Calculations on ZnSc3Ga5TiO15 (space group #12) with DFT (r2SCAN) yield a G-modulus of 67 GPa and a Young's modulus of 177 GPa.